{"formula": "La₃B₂C₂N₂", "sg": "C2/m", "case": "+1% equibiaxial strain in (100)", "xc": "r²SCAN", "electronic density of states near the Fermi level (within about 0.2 eV) [states/eV per atom]": 0.228, "strain energy per atom [meV per atom]": 1.755, "mean in-plane stress σ∥ (positive = tensile) [GPa]": 1.883}
{"formula": "GaAlPAs", "sg": "Pmm2", "xc": "TASK", "median of the optical transition energies [eV]": 5.596}